Simulation summary

harmonic transition-state theory on r2SCAN+rVV10//rev-vdW-DF2 run on cyclo[CCH(O)CH2CH2CCHCH2CH2]* + O* → cyclo[CCH(O)CH2CH2CCHCH2CH]* + OH* on Rh(211) (remark: the same calculation in rev-vdW-DF2 missed its lab check on barriers; the slab's lower magnetic state isn't used) finished: base-10 logarithm of the per-site forward rate constant in s⁻¹ at 200 °C and unit coverages = -3.6, base-10 logarithm of the per-site forward rate constant in s⁻¹ at 300 °C and unit coverages = -0.6, base-10 logarithm of the per-site forward rate constant in s⁻¹ at 400 °C and unit coverages = 1.5, log10(k_rev/s⁻¹) at 300 °C, per site at unit coverages = -7.1
RPBE//rev-vdW-DF2 run on HCOO/Ni(111), slab area 0.85 × 10⁻¹⁴ cm² per cell (remark: not checked against measurements) finished: Ē_f per adsorbate (θ = 8.3 nm⁻², zero of energy: H2O(g), CH4(g), H2(g)) = 2.49 eV, Ē_f per adsorbate (θ = 9.4 nm⁻², zero of energy: H2O(g), CH4(g), H2(g)) = 2.74 eV
harmonic transition-state theory on r2SCAN+rVV10//rev-vdW-DF2 run on reaction Al(CH3CH(CH2)CH3)3F* + TiF3* → Al(CH3CH(CH2)CH3)2F* + Ti(CH3CH(CH2)CH3)F3* on Al-terminated γ-TiAl(110) (remark: the same calculation in rev-vdW-DF2 missed its lab check on barriers; the energy of spin polarization is rev-vdW-DF2's; the slab's lower magnetic state isn't used) finished: base-10 logarithm of the per-site forward rate constant in s⁻¹ at 200 °C and unit coverages = 9.4, base-10 logarithm of the per-site forward rate constant in s⁻¹ at 300 °C and unit coverages = 9.9, base-10 logarithm of the per-site forward rate constant in s⁻¹ at 400 °C and unit coverages = 10.3
DFT-r2SCAN run on molybdenum disilicide in I4/mmm, No. 139, shear displacement by [100] across the (010) plane, interplanar spacing 1.60 Å at the slip plane (remark: not checked against measurements) finished: γ_usf with in-plane atomic positions held fixed and relaxation along the plane normal = 2275 mJ/m², position of the unstable stacking fault as a fraction of the slip vector (normal relaxation only) = 0.5, peak restoring shear stress from the GSFE curve, normal-only relaxation = 23.72 GPa
r2SCAN+rVV10 run on wurtzite-structure AlN with 50% of its cation sites occupied by In, fully relaxed, single Al24In24N48 SQS, single domain (remark: this method missed its lab check) finished: piezoelectric strain constant d33 = 6.4 pm/V, piezoelectric strain constant d31 = -3.0 pm/V, piezoelectric strain constant d15 = -5.3 pm/V, effective d33,f of a film clamped by its substrate, along c = 4.40 pm/V
ωB97X-D3(BJ) run on gaseous BHEt, name: ethylhydridoboron finished: ZPE correction = 2.008 eV
harmonic transition-state theory on r2SCAN+rVV10//rev-vdW-DF2 run on fragmentation of adsorbed SiH3SiHSiH3 into SiH3SiH and SiH3 adspecies on Si-terminated Mo3Si(110) (remark: the same calculation in rev-vdW-DF2 missed its lab check on barriers; an adsorbate has partly split) finished: lg(k_fwd/s⁻¹) at 200 °C = 8.6, lg(k_fwd/s⁻¹) at 300 °C = 9.4, lg(k_fwd/s⁻¹) at 400 °C = 9.9, log10(k_rev/s⁻¹) at 300 °C, per site at unit coverages = 2.1
r2SCAN+rVV10 run on otherwise H-covered Si(001)-2×1 with rebonded SB steps, reaction AsH3(g) → AsH2* + H* (dissociative adsorption) at the two atoms of the upper terrace's last dimer (bare Si and bare Si), 4.73 nm² cell finished: length of the newly formed As-Si bond in the product = 2.39 Å, length of the newly formed H-Si bond in the product = 1.50 Å